DFT results

We ran r2SCAN+rVV10 on the etch step (*O)2(*SiH)SiH + F2(g) → (*O)(*SiH)SiHF + *OF (F2 breaking the Si-O back bond; O inserted in two of its back bonds) on silicon (100) surface in the 2×1 reconstruction with one hydrogen atom at each end of every dimer (1.18 nm² cell) and found that its Si–F distance of the newly created bond at the product geometry is 1.59 Å and its O–F distance of the newly created bond at the product geometry is 1.50 Å.